DFT results

compound & symmetry & case & functional & remark & result \\
\hline
Sc4Ru7Ge6 & Im-3m & Bi substituting for Ge, 1 in 12 & r2SCAN meta-GGA & - & ΔE$_{sub}$ 1.4 eV \\
Ba2Sr2Cu & P4/mmm & neutral Ba vacancy (12-fold site), 30-atom cell, from the pure elements & r2SCAN+rVV10 & - & ΔE$_{f}$ 0.9 eV \\
ZnAu$_{2}$MgBa(100) surface & #119 & 6.5 Å thick & r2SCAN meta-GGA & - & mean distance to the closest neighbouring atom 2.815 angstrom; slab thickness between the outermost nuclei 4.282 angstrom; closest atom–atom distance 2.658 angstrom \\
TaFeCaO$_{5}$ & #15 & - & HSE06 hybrid DFT & - & calculated largest energy gap near the Fermi level 4.103 eV; calculated energy separation between the highest filled and lowest empty states 4.103 eV; max. atomic spin moment m$_{s}$ 4.103 Bohr magnetons \\
TlSe-type In$_{0.5}$Ga$_{0.5}$Te(100) surface & #140 & 8.3 Å thick & r2SCAN+rVV10 & - & E$_{vac}$ − E$_{CBM}$ 4.7 eV \\
AlFe9Si6 & C2/m & far pair & HSE06 hybrid DFT & doubtful: it includes the strain energy of another functional's geometry & energy change ΔE on forming the pair from isolated defects -0.052 eV \\
V$_{3}$Ti$_{4}$C$_{3}$N$_{4}$ & #160 & tin atom occupying a titanium lattice site ($\mathrm{Sn_{Ti}}$) (site 1 of 4), 25% Sn doping & AM05 & - & average DOS within approximately ±0.4 eV of the Fermi level 0.469 states/eV per atom \\
PdNi2Ge2 & Pm & (010) surface, 9.2 Å film & HSE06 hybrid DFT & - & average DOS within approximately ±0.2 eV of the Fermi level 0.363 states/eV per atom \\
ZnNa$_{2}$O$_{2}$ & #14 & - & HSE06 hybrid DFT & - & calculated largest energy gap near the Fermi level 3.117 eV; calculated energy separation between the highest filled and lowest empty states 3.117 eV \\
In$_{4}$CuMg & #140 & silver atom occupying a magnesium lattice site ($\mathrm{Ag_{Mg}}$), 1-in-4 replacement & r2SCAN meta-GGA & - & lattice parameter along the a axis 6.873 angstrom; c-axis lattice parameter 11.14 angstrom; ⟨d⟩ from the doped site to its 10 NNs 2.942 angstrom; ΔV/V (per-atom volumes) -1.154 % \\
MgNi2AsO6 & R3 & - & MVS & - & average DOS within approximately ±0.4 eV of the Fermi level 0.231 states/eV per atom; spin polarization ratio near the Fermi energy 96.93 %; max. atomic spin moment m$_{s}$ 1.447 Bohr magnetons \\
ordered Na$_{0.5}$Li$_{0.5}$SnBr$_{3}$ & #146 & neutral sodium-on-tin antisite ($\mathrm{Na_{Sn}}$) (site 1 of 2), 30-atom simulation cell & HSE06 hybrid DFT & - & calculated largest energy gap near the Fermi level 2.624 eV; calculated energy separation between the highest filled and lowest empty states 0.000 eV \\